{"compound": "Y3AlTe6", "space_group": "Cmc2_1", "method": "r2SCAN+rVV10", "closest Al–Te contact distance [Å]": 2.61, "closest Y–Te contact distance [Å]": 3.02}